PET-OMat-S (machine-learned potential) predicts that Ti5Ru3 (No. 123) has a bulk modulus B0 of 168 GPa.
PET-OMat-S (machine-learned potential) gives La2TeS (R-3m) a bulk modulus B0 of 62 GPa.
PBEsol gives Y2NOCl (No. 156) a bulk modulus B0 of 85 GPa.
SevenNet-l3i5 (machine-learned potential) gives Y2PbC (No. 194) (on the lattice of Y2SnC) a bulk modulus B0 of 88 GPa.
PBEsol gives TaAuGa2 (P4/mmm) a bulk modulus B0 of 164 GPa.
HSE06 gives Sc3Al (Pm-3m) a bulk modulus B0 of 66 GPa.
PBEsol predicts that TlAgCdS2 (P2/c) has a bulk modulus B0 of 29 GPa.
As measured, GaP (F-43m) has a bulk modulus of 89.3 GPa. r2SCAN predicts that rock-salt gallium phosphide has a bulk modulus B0 of 99 GPa.
PET-OMat-S (machine-learned potential) predicts that CdHg2Zn2Se5 (R3m) has a bulk modulus B0 of 46 GPa.
MACE-MPA-0 (machine-learned potential) predicts that ZrPd2PtSi4 (Pm) has a bulk modulus B0 of 122 GPa.
PBEsol gives ordered Ge0.25Si0.75 (No. 115) a bulk modulus B0 of 88 GPa.
r2SCAN gives Ta3NbW2C3 (No. 156) a bulk modulus B0 of 282 GPa.
PBEsol predicts that Pd2AlPb (No. 14) has a bulk modulus B0 of 114 GPa.
PET-MAD-S 1.6 (machine-learned potential) gives CdBeTiSe4 (I-4) a bulk modulus B0 of 34 GPa.
r2SCAN gives Ba2HfO4 (No. 139) (at 15 GPa) (remark: doubtful: two programs disagree under PBEsol) a bulk modulus B0 of 191 GPa.
r2SCAN predicts that Ga2BP2As (I-4m2) has a bulk modulus B0 of 100 GPa.
LDA predicts that CoPdAs (No. 216) has a bulk modulus B0 of 192 GPa.
PET-OMat-S (machine-learned potential) predicts that TaNi3 (No. 221) (on the lattice of TaRh3) has a bulk modulus B0 of 82 GPa.
PET-OMat-S (machine-learned potential) gives Cr8Ir (I4/mmm) a bulk modulus B0 of 220 GPa.
r2SCAN predicts that ZrOs2Sn (No. 225) has a bulk modulus B0 of 235 GPa.
PBEsol predicts that TaTi3SiC2 (No. 63) has a bulk modulus B0 of 211 GPa.
r2SCAN gives LaAu5 (P6/mmm) a bulk modulus B0 of 120 GPa.
r2SCAN predicts that Ir2CoAl3 (No. 123) has a bulk modulus B0 of 229 GPa.
SevenNet-l3i5 (machine-learned potential) predicts that YSc5AlN7 (No. 160) has a bulk modulus B0 of 188 GPa.
PBEsol gives HgGa2S2Se2 (P1) a bulk modulus B0 of 39 GPa.
Measurements on Fe (Im-3m) find a bulk modulus of 170 GPa (α). SevenNet-l3i5 (machine-learned potential) gives bcc iron (No. 229) a bulk modulus B0 of 103 GPa.
MACE-MPA-0 (machine-learned potential) predicts that Ca2MnS3 (No. 164) (remark: not the ground state) has a bulk modulus B0 of 64 GPa.
r2SCAN+rVV10 predicts that InBNP (C2/m) has a bulk modulus B0 of 104 GPa.
PBEsol gives Na2LaSbSe4 (No. 10) a bulk modulus B0 of 38 GPa.
SevenNet-0 (machine-learned potential) gives FeRhAl2 (No. 123) (on the lattice of FeCoAl2) a bulk modulus B0 of 316 GPa.
SevenNet-0 (machine-learned potential) predicts that ZrCuSi (No. 194) has a bulk modulus B0 of 124 GPa.
MACE-MPA-0 (machine-learned potential) gives SrYMg4Pd2 (Amm2) a bulk modulus B0 of 49 GPa.